DFT results

| formula | system | functional | remark | O-C bond length within the adsorbate [Å] |
|---|---|---|---|---|
| CO₂ on O/Rh(111) at an O precoverage of 9.9 atoms/nm² | A = 1.01 nm² | rev-vdW-DF2 | the search may have missed a lower arrangement of the layer | 1.17 |